According to r2SCAN, a Ga atom (bonded to 4 O; 3.42 Å from the defect) at an O vacancy (charge +2; the missing O was bonded to 1 In and 3 Zn; nearest metals Zn at 2.0 Å, Zn at 2.1 Å, In at 2.3 Å, Zn at 2.6 Å and In at 3.2 Å) in InGaZnO₄ with an amorphous structure (remark: not checked against measurements; a learned potential made the glass; without the cell's charged background, about 0.2 eV higher per unit of positive charge; with the core hole its sign may differ) has an initial-state Ga 1s binding-energy shift (relative to its element's mean in the defect-free film) of 0.02 eV and an initial-state Ga 1s binding-energy shift (relative to the same atom without the defect) of 0.43 eV.